First-principles data

Ca2Pd6Ga in C2/m by DFT-r2SCAN => mean density of states in a window of roughly ±0.4 eV centred on EF 0.364 states/eV per atom
monoclinic ordered WS1.5Se0.5 in P2/m by GFN1-xTB (tight binding) (remark: doubtful: it relaxed to a cell whose proportions differ from the given one's by over 8%) => mean atomic volume 17.5 Å³ per atom
CsCl-type iron monosilicide, Ag_Fe, 12.5% Ag-doped by HISS (remark: doubtful) => mean density of states in a window of roughly ±0.4 eV centred on EF 0.215 states/eV per atom
delafossite copper aluminum oxide in R-3m, Bi_Cu, substitution level 1/13 by DFT-HSE06 => substitutional energy 2.35 eV
monoclinic Ge6 S3 Se1 Sn2 Te4 in Pm by DFT-r2SCAN (remark: doubtful) => directional harmonic mean hole mass ⟨1/mh*⟩⁻¹ 0.071 m0
In2Ga2S3Se in Cm by EV93 => CBM effective mass 0.23 m0
monoclinic B1 Bi1 Ca1 S4 in C2/m, ultrathin sheet, 1L nanosheet by HSE06+D3 => electron affinity χ 3.45 eV
orthorhombic Al6 As1 Sb5 in Pmm2, As_Al× (site 4 of 4), 48-atom host supercell, chemical potentials taken from the elemental phases by DFT (LDA) (remark: doubtful: it includes the strain energy of another functional's geometry) => defect formation energy 1.50 eV
HfSe3 in P21/m, Au substituting for Se (site 1 of 3), 1 in 24 by DFT-r2SCAN (remark: doubtful: a missing or small moment may come from starting with too little spin, or none) => calculated highest occupied to lowest unoccupied eigenvalue gap 0.000 eV
rhombohedral Al1 Ga3 In3 P7 in R3m, Zn_In (site 3 of 3), substitution level 1/9 by DFT-HSE06 => calculated widest DOS gap near the Fermi level EF 1.722 eV, calculated highest occupied to lowest unoccupied eigenvalue gap 0.000 eV
rhombohedral Ge1 In1 Te1 in R-3m, ultrathin sheet, 1L nanosheet by PBEsol+D3(BJ) => electron affinity χ 4.83 eV
Sr3BiO6 in R-3, neutral Sr-on-Bi antisite (site 2 of 2), 40-atom cell, from the pure elements by DFT-PBEsol => defect formation energy 2.63 eV
hexagonal B1 Fe6 Ge2 in P-62m, Fe_Ge×, supercell size: 27 atoms by vdW-DF-cx => mean density of states in a window of roughly ±0.4 eV centred on EF 0.801 states/eV per atom, spin polarization near the Fermi level -29.14 %, total magnetic moment per cell 38.66 Bohr magnetons, maximum site-projected spin moment 2.305 Bohr magnetons
cubic Al12 W1 in Im-3, vanadium atom occupying a W lattice site, substitution level 1/4 by DFT-r2SCAN => cell length a 7.533 angstrom, doped-site bond distance d_avg, averaged over the 12 nearest neighbours 2.676 angstrom, volumetric strain based on volume per atom -0.234 %
ZrMoN2 in R-3, Nb substituting for Zr (site 2 of 2), 1 in 12 by SevenNet-l3i5 (machine-learned potential) => substitutional energy 0.87 eV
cubic Al2 Ni1 Pt1 in Fm-3m, (110) surface plane, 10.5 Å thick film by DFT-r2SCAN => mean density of states in a window of roughly ±0.2 eV centred on EF 0.434 states/eV per atom
Fe2Ge in I4/mmm, (001) surface, 11.6 Å film by DFT-HSE06 (remark: doubtful: it includes the strain energy of another functional's geometry) => E_surf 2.26 J/m^2
rhombohedral Mo3 Ti2 in R-3m, (11-20) surface plane, 8.8 Å thick film by DFT-HSE06 => work function 4.72 eV
orthorhombic Al2 Ge1 Sn1 Sr3 in Imm2, (100) surface plane, 8.7 Å thick film by DFT-HSE06 => calculated band gap Eg 0.00 eV
tetragonal Ru1 Si3 Th1 in I4mm, (100) surface plane, 8.4 Å thick film by MS1 (remark: doubtful: it includes the strain energy of another functional's geometry) => E_surf 1.53 J/m^2
orthorhombic Cd1 Mg1 O4 Zn2 in Pmm2, Al_Zn, substitution level 1/8 by DFT-r2SCAN (remark: doubtful) => substitutional energy -3.32 eV
monoclinic Cu1 Ni3 Sn3 in Cm by MACE-MPA-0 (machine-learned potential) (remark: without LO-TO splitting) => maximum zone-center phonon frequency (no LO-TO splitting) 246 cm⁻¹
InAl3P2SbAs in Cm by DFT-r2SCAN => polycrystalline longitudinal sound velocity 5.668 km/s, transverse wave speed cT in a polycrystalline solid 3.214 km/s, Debye temperature derived from elastic moduli 367.1 K
monoclinic Mg1 O4 Sn1 Zn2 in Cm by HSE12 (remark: doubtful) => directional harmonic mean hole mass ⟨1/mh*⟩⁻¹ 2.030 m0
tetragonal Ru2 Ta1 in I41/amd by PET-OMat-S (machine-learned potential) => bulk modulus B0 251 GPa
ZrNbGe2Sb2 in P4mm by AM05 => mean density of states in a window of roughly ±0.4 eV centred on EF 0.318 states/eV per atom
tetragonal Co4 Fe7 Ni4 Pd4 Pt1 in I4mm by DFT-PBEsol => magnetic moment per atom 1.53 μB/atom
orthorhombic Si3 Zr5 in Fmmm, Mo_Zr (14-fold site), substitution level 1/20 by r2SCAN+SOC => mean density of states in a window of roughly ±0.4 eV centred on EF 0.847 states/eV per atom
PbZrF6, (110) film, about 9 Å thick, with Br for the outermost F by DFT-HSE06 => electron affinity χ 3.29 eV
orthorhombic B4 Ru1 U1 in Cmmm, (010) surface plane, 14.0 Å thick film by BEEF-vdW => mean density of states in a window of roughly ±0.2 eV centred on EF 1.070 states/eV per atom
2H-niobium diselenide, Sb_Nb, substitution level 1/8 by rMS-RPBEl => mean density of states in a window of roughly ±0.4 eV centred on EF 0.655 states/eV per atom
Mg2SiO4 in Fddd, (010) surface, 11.6 Å film by DFT (LDA) => calculated band gap Eg 3.64 eV [expt.: bulk Mg2SiO4 (forsterite, Pnma): optical gap 7.5 eV (single crystal, onset of absorption, possibly excitonic, band gap may be higher, optical transmission)]